Computed values

We ran B3LYP-D4/C-PCM with no outer waters on [MoO2(C3H3O4)(OH)(H2O)] dissolved in water (distorted octahedral, singlet, ligand bound by 2 carboxyl O, protonated at carboxyl O; ligand, in any protonation state: malonate) and found that its length of the shortest bond between Mo and a carboxyl O of the ligand is 2.141 Å, its d_max(Mo–O_carboxyl) is 2.314 Å, its Mo–O(oxido) bond length is 1.697 Å, its Mo–O distance to the hydroxido ligand is 1.885 Å and its r(Mo–O_water) is 2.371 Å.